Calculated properties

When rhombohedral CdSrO2 [R-3m] is calculated with HSE06, the magnetization M is 0.00 μ_B/atom. When Li2CeS3 [Cmmm] is calculated with HSE06, the calculated direct band gap is 2.11 eV. When tetragonal Mg4RbSb3 [P4/mmm] is calculated with r2SCAN+rVV10, the volume per atom is 30.7 Å³/atom. We ran HSE06 on trigonal ZrNiSe2 [P3m1] and found that its calculated energy band gap is 0.45 eV.